Computed values

Formula; Symmetry; Method; ρ [g/cc]
silver ruthenium vanadium oxide (AgRuVO₆); C2/c; r2SCAN; 5.76
ordered SrPd₂Sn₁.₅Ge₀.₅; P4̄m2; r2SCAN; 7.59